DFT results

At the DFT (PBEsol) level, Al1 As6 Ga4 In1 (P3m1, No. 156) shows a bulk modulus of 67 GPa.
At the DFT (PBEsol) level, Al1 Na1 Se4 Si1 (I-4, No. 82) shows a bulk modulus of 23 GPa.
According to SevenNet-l3i5 (machine-learned potential), Cu1 Ir1 Nb1 Ru1 (Pmmm, No. 47) (remark: doubtful: it relaxed to a cell whose proportions differ from the given one's by over 8%) has a bulk modulus of 270 GPa.
According to HISS, Ti2 Zn1 Zr3 (P4/mmm, No. 123) has a bulk modulus of 108 GPa.
According to DFT (PBEsol), Ge4 La1 Ti2 (I4/mmm, No. 139) has a bulk modulus of 104 GPa.
At the PET-OMat-S (machine-learned potential) level, Ge2 Si1 Ti3 Zr3 (P-62m, No. 189) shows a bulk modulus of 126 GPa.
At the optB88-vdW level, Al2 Pt1 Ru1 (P4/mmm, No. 123) shows a bulk modulus of 202 GPa.
According to SevenNet-0 (machine-learned potential), Sr2LuSbO6 (C2/m) has a bulk modulus of 138 GPa.
According to PET-OMAD-S (machine-learned potential), Ag1 Au2 In1 (P4/mmm, No. 123) (remark: doubtful: it relaxed to a cell whose proportions differ from the given one's by over 8%) has a bulk modulus of 114 GPa.
At the PET-OMAD-S (machine-learned potential) level, TaW2Ga (P4/mmm) shows a bulk modulus of 227 GPa.
According to DFT (PBEsol), B1 O4 Rb1 Ti1 (F-43m, No. 216) has a bulk modulus of 126 GPa.
At the DFT (PBEsol) level, Sr2AgAuCu2Si4 (C222) shows a bulk modulus of 93 GPa.
At the SevenNet-0 (machine-learned potential) level, Al1 C2 Zr1 (P4/mmm, No. 123) shows a bulk modulus of 189 GPa.
At the EAM (force field) level, Pd6Pt2Ag (Immm) shows a bulk modulus of 195 GPa.
At the SevenNet-l3i5 (machine-learned potential) level, Cu4 Mg1 Sc1 (F-43m, No. 216) shows a bulk modulus of 107 GPa.
According to HSE06 hybrid DFT, Pt1 Y2 Zn1 (P4/mmm, No. 123) has a bulk modulus of 80 GPa.
At the DFT (PBEsol) level, La1 Pt2 Sc1 (Amm2, No. 38) shows a bulk modulus of 108 GPa.
According to PET-OMat-S (machine-learned potential), As1 Bi1 La3 Sb1 (C2/c, No. 15) has a bulk modulus of 53 GPa.
At the HSE06 hybrid DFT level, Co7 Ir1 (Fm-3m, No. 225) shows a bulk modulus of 167 GPa.
According to DFT (PBEsol), Cu2CdCl4 (P-42m) has a bulk modulus of 24 GPa.
At the MACE-MPA-0 (machine-learned potential) level, Fe2 Mn1 Pt1 (R-3m, No. 166) (remark: not the ground state) shows a bulk modulus of 143 GPa.
According to PET-OMat-S (machine-learned potential), Cu2 Rh1 Sc1 (I4/mmm, No. 139) has a bulk modulus of 133 GPa.
According to SevenNet-0 (machine-learned potential), Ba4CuAg7 (Fmm2) has a bulk modulus of 34 GPa.
According to PET-OMat-S (machine-learned potential), Nb2WC2 (R3m) has a bulk modulus of 262 GPa.
At the PET-MAD-S 1.6 (machine-learned potential) level, Ag1 Pd1 Rh1 Zn1 (F-43m, No. 216) shows a bulk modulus of 156 GPa.
According to PET-OMat-S (machine-learned potential), Mg2Sc2Cu3Zn (P-4m2) has a bulk modulus of 74 GPa.
At the HSE06 hybrid DFT level, Ca2 Rh1 Zn3 (R-3m, No. 166) shows a bulk modulus of 66 GPa.
According to DFT (PBEsol), Fe1 Ga1 Ge1 (F-43m, No. 216) has a bulk modulus of 140 GPa.
According to DFT (PBEsol), Rb6OTe2 (P-3m1) has a bulk modulus of 16 GPa.
According to rev-vdW-DF2, N2 Rb1 V1 (Fd-3m, No. 227) has a bulk modulus of 107 GPa.
According to r2SCAN meta-GGA, C1 Sc3 Sn1 (Pm-3m, No. 221) has a bulk modulus of 107 GPa.
At the PET-MAD-S 1.6 (machine-learned potential) level, Al6 B1 In1 N8 (P3m1, No. 156) shows a bulk modulus of 193 GPa.